Computed values

* TiCoSn in Pnma: DFT (PBEsol) (remark: without LO-TO splitting) ω_max(Γ) 284 1/cm
* VMoSn₃Te₁₀ in Cm: HSE06 hybrid DFT near-Fermi-level density of states (DOS, window half-width ≈ 0.4 eV) 0.401 states/eV per atom, electron spin polarization in an energy window around EF -0.40 %, maximum local spin moment 1.842 μB
* Y₄RuNi₃ in P4/mmm, neutral Y-site vacancy (next to 4 Ni and 4 Ru), supercell of 32 atoms: HISS near-Fermi-level density of states (DOS, window half-width ≈ 0.4 eV) 0.476 states/eV per atom
* Hf2Zr7 in P-62m, (10-10) surface, 7.5 Å film: r2SCAN meta-GGA work function 4.1 eV
* (1 1 0)-oriented Ir₂Co surface in I4/mmm, film 9.4 angstroms in thickness: HSE06 hybrid DFT calculated bandgap energy 0.0 eV
* ordered Mg₀.₆Zn₀.₄S₀.₂Se₀.₈ in C2: PET-MAD-S 1.6 (machine-learned potential) E_f -1.3 eV atom⁻¹
* TaIrCo₆ in P4/mmm, neutral Ir-on-Ta antisite, supercell of 32 atoms: r2SCAN meta-GGA average displacement of first-nearest-neighbor atoms away from the defect site -0.035 angstrom, greatest distance moved by any host atom 0.056 angstrom
* Ni₃AgAl₄ in P4/mmm, neutral Ni-site vacancy (site 2 of 2), supercell of 32 atoms: HSE06 hybrid DFT near-Fermi-level density of states (DOS, window half-width ≈ 0.4 eV) 0.254 states/eV per atom
* AuSb4Te7 in P-3m1: rVV10 near-Fermi-level density of states (DOS, window half-width ≈ 0.4 eV) 0.414 states/eV per atom
* IrCo in I4₁/amd, neutral Co-site vacancy, supercell of 36 atoms: PBEsol+DMFT maximum long-time d-shell magnetic moment in the paramagnetic phase 0.423 μB, largest equal-time local magnetic moment of any d shell 1.538 μB
* ordered Rb₀.₅Li₀.₅Cl in P4/nmm: PET-MAD-S 1.6 (machine-learned potential) E_f -2.2 eV atom⁻¹
* ferberite (iron tungstate), (0 0 1) surface plane, film 9.8 angstroms in thickness: HSE06 hybrid DFT E_vac − E_VBM 6.9 eV